{"formula": "Ga7AlAs8", "sg": "F-43m", "case": "Gd on Al's site, an ordered alloy", "xc": "HSE06", "shortest Gd–As bond length, q = 0 [Å]": 2.69, "distance of the Gd atom from the lattice site, charge 0 [Å]": 0.34}